formula & symmetry & method & remark & result \\
\hline
NdTbH₂I₄ & P6̄m2, No. 187 & r2SCAN+rVV10 & 4f levels left out & E_hull 4 meV per atom; density 6.13 g/cm^3; heat of formation with spin-orbit effects included -1.408 eV per atom \\
LiSnSbCl₆ & P312, No. 149 & HSE & - & calculated min. direct gap 3.05 eV; calculated band gap with SOC 2.52 eV; calculated E_g^dir (with SOC) 2.98 eV \\